CGe4Si3Sn2 in R3m, #160 (+3% biaxial strain parallel to (0001)) was studied in PET-OMAD-S (machine-learned potential), where its strain energy equals 17.48 meV per atom and its mean biaxial stress (tension positive) equals 4.192 GPa.
Within GFN1-xTB (tight binding), Bi3SeTe2 in P3m1, #156 (-0.8% biaxial strain parallel to (0001)) is found to have a strain energy of 0.688 meV per atom and a mean biaxial stress (tension positive) of -0.461 GPa.
Within PET-OMAD-S (machine-learned potential), the Ag-Cd compound Ag2Cd in I4/mmm, #139 (+1.5% biaxial strain parallel to (001)) is found to have a strain energy of 0.962 meV per atom and a mean biaxial stress (tension positive) of 0.639 GPa.
β′-MoO3 in P21/c (-0.5% biaxial strain in the (001) plane) was studied in MACE-MPA-0 (machine-learned potential) (remark: doubtful), where its strain energy equals 0.140 meV per atom and its mean biaxial stress (tension positive) equals -0.342 GPa.
Within MACE-MPA-0 (machine-learned potential), the Mn-Fe-Pd-Ni compound MnFePd3Ni3 in Amm2, #38 (uniaxial strain ∥ [010]: +1.5%) is found to have a strain energy of 1.282 meV per atom and a uniaxial stress σ (positive in tension) of 2.096 GPa.
Within PBE+D3(BJ), Sn2S3Se in Pmc21 (+1% uniaxial strain along [010]) is found to have a strain energy of 0.753 meV per atom and a uniaxial stress σ (positive in tension) of 1.054 GPa.
Within PET-MAD-S 1.6 (machine-learned potential), the Ta-Ni-Al compound TaNiAl2 in I-4m2, #119 (+3% uniaxial deformation along [110], cell otherwise fixed) is found to have a strain energy of 12.90 meV per atom and a uniaxial stress σ (positive in tension) of 8.961 GPa.
Within PET-OMAD-S (machine-learned potential), MgNiH2 (magnesium nickel hydride) in P4/mmm, #123 (+3% biaxial strain parallel to (001)) is found to have a strain energy of 8.550 meV per atom and a mean biaxial stress (tension positive) of 5.044 GPa.
Pt4S3Se3Te2 in Pm, #6 (uniaxial strain ∥ [010]: +1.6%) was studied in PET-OMat-S (machine-learned potential) (remark: doubtful: it relaxed to a cell whose proportions differ from the given one's by over 8%), where its strain energy equals 2.072 meV per atom and its uniaxial stress σ (positive in tension) equals 1.771 GPa.
Within MACE-MPA-0 (machine-learned potential), Sr2HfZrO6 in P21/c (+2.4% biaxial strain in the (001) plane, other dimensions held) is found to have a strain energy of 17.30 meV per atom and a mean biaxial stress (tension positive) of 7.731 GPa.
AgCuCr2Se4 in Cm (+3% biaxial strain in the (001) plane, other dimensions held) was studied in MACE-MPA-0 (machine-learned potential), where its strain energy equals 17.87 meV per atom and its mean biaxial stress (tension positive) equals 4.295 GPa.
N2OSiTi in Cc, #9 (+2.4% biaxial strain parallel to (001)) was studied in MACE-MPA-0+D3(BJ) (machine-learned potential) (remark: doubtful: it relaxed to a cell whose proportions differ from the given one's by over 8%), where its strain energy equals 11.47 meV per atom and its mean biaxial stress (tension positive) equals 5.516 GPa.
Within non-SCC DFTB (tight binding), alpha-cristobalite O2Si in P4_12_12, #92 (uniaxial strain ∥ [001]: +1%) is found to have a strain energy of 0.159 meV per atom and a uniaxial stress σ (positive in tension) of 0.388 GPa.
Within PET-MAD-S 1.6 (machine-learned potential), GeSnTe2 in R3m, #160 (-1% biaxial strain parallel to (0001)) is found to have a strain energy of 1.091 meV per atom and a mean biaxial stress (tension positive) of -0.561 GPa.
α-BeCl2 in Ibam, #72 (+1.2% biaxial strain parallel to (001)) was studied in PET-OMat-S+D3(BJ) (machine-learned potential), where its strain energy equals 0.356 meV per atom and its mean biaxial stress (tension positive) equals 0.214 GPa.
Within MACE-MPA-0 (machine-learned potential), BaSrZr2O6 (barium strontium zirconium oxide) in P4/mmm, #123 (uniaxial strain ∥ [100]: -0.8%) is found to have a strain energy of 0.821 meV per atom and a uniaxial stress σ (positive in tension) of -2.202 GPa.
Within PBE, GeO4Sn in Cmmm, #65 (+1% biaxial strain parallel to (001)) is found to have a strain energy of 1.740 meV per atom and a mean biaxial stress (tension positive) of 2.790 GPa.
Within PET-OMAD-S (machine-learned potential), AlH3 (aluminum hydride) in R-3c, #167 (uniaxial strain ∥ [0001]: -2%) is found to have a strain energy of 0.743 meV per atom and a uniaxial stress σ (positive in tension) of -1.811 GPa.
MgNi2O3 in P-3m1 (-1% biaxial strain in the (0001) plane) was studied in PET-OMat-S (machine-learned potential), where its strain energy equals 2.036 meV per atom and its mean biaxial stress (tension positive) equals -3.456 GPa.
Within SevenNet-0 (machine-learned potential), MgZnO2 (magnesium zinc oxide) in Cm, #8 (+2.4% uniaxial deformation along [010], cell otherwise fixed) is found to have a strain energy of 4.313 meV per atom and a uniaxial stress σ (positive in tension) of 4.599 GPa.
CaCu2O2 (calcium copper oxide) in I4_1/amd, #141 (uniaxial strain ∥ [110]: -1.6%) was studied in PBE, where its strain energy equals 1.057 meV per atom.
Within PBE+D3(BJ), 1T-HfSe2 in P-3m1 (-1.5% biaxial strain in the (0001) plane) is found to have a strain energy of 5.623 meV per atom and a mean biaxial stress (tension positive) of -2.256 GPa.
the Ag-Cu-Sn compound Ag2CuSn in Pmm2, #25 (uniaxial strain ∥ [010]: +1%) was studied in SevenNet-l3i5 (machine-learned potential), where its strain energy equals 0.163 meV per atom and its uniaxial stress σ (positive in tension) equals 0.284 GPa.
4H-CSi in P6_3mc, #186 (+3% uniaxial deformation along [0001], cell otherwise fixed) was studied in EDIP (force field), where its strain energy equals 12.93 meV per atom and its uniaxial stress σ (positive in tension) equals 13.15 GPa.